| formula | symmetry | system | theory | remark | result |
|---|---|---|---|---|---|
| KO4Cl | I-42m | - | r2SCAN | without LO-TO splitting | highest optical phonon frequency at Γ 1060 cm⁻¹ |
| ordered CsRb0.5Na1.5As | R-3m | - | r2SCAN | - | electron effective mass m* 0.16 mₑ |
| MoNi2 | P6/mmm | - | MACE-MPA-0 (machine-learned potential) | without LO-TO splitting | highest optical phonon frequency at Γ 288 cm⁻¹ |
| La2GaAl2Ge | P-6m2 | +1% biaxial strain in the (0001) plane, other dimensions held | r2SCAN | - | nearest-neighbor distance averaged over all atoms 2.802 Å; distance from gallium to the closest atom in its first coordination shell 2.519 Å; maximum first-shell Ga–neighbour separation r_max 2.519 Å |
| YScGaN3 | P3m1 | +1.5% [1-100] uniaxial strain, lateral dimensions fixed | PET-OMat-S (machine-learned potential) | - | E_strained − E_unstrained 2.565 meV/atom; uniaxial tensile stress (negative in compression) 4.466 GPa |
| ordered Mg0.2Cd0.2Zn0.6S | R3m | - | LDA | - | electron effective mass m* 0.16 mₑ |
| K2NiF2Br2 | C2/m | - | HSE06 | - | average volume per atom 22.9 Å3/atom |
| Rb2TeCl4I2 | I4/mmm | under 4.5 GPa | r2SCAN+D3(BJ)-ATM | - | average volume per atom 29.1 Å3/atom |
| CuIn4Sb4S | R3m | - | PET-OMat-S (machine-learned potential) | - | formation energy per atom -0.03 eV per atom |
| RhNiP | F-43m | - | PET-OMat-S (machine-learned potential) | - | formation energy per atom -0.64 eV per atom |
| V2Sn | I4/mmm | biaxially strained by +2% in the (100) plane | r2SCAN | without LO-TO splitting | highest optical phonon frequency at Γ 287 cm⁻¹ |
| Hf3Te2 | I4/mmm | - | rVV10 | without LO-TO splitting | highest optical phonon frequency at Γ 163 cm⁻¹ |